According to r2SCAN0, rhombohedral Zn2Cd2MgSe5 (space group R3m, no. 160) has a calculated band-gap energy of 2.9 eV.